O vacancy with added H and NH2 near the interface of SiO2 on Si(001) (model 2), 0.8 Å into the Si from interface 1 / r2SCAN (remark: one site in one model; a lower structure may be missing; not checked against measurements) / binding energy (positive if bound) relative to a free H atom and a free NH2 radical (charge 0 before and after) 4.68 eV / binding energy (positive if bound) relative to a free H atom and a free NH2 radical (Fermi level at the VBM of Si) 4.68 eV / binding energy (positive if bound) relative to a free H atom and a free NH2 radical (Fermi level at mid-gap of Si) 4.68 eV / binding energy (positive if bound) relative to a free H atom and a free NH2 radical (Fermi level at the CBM of Si) 4.68 eV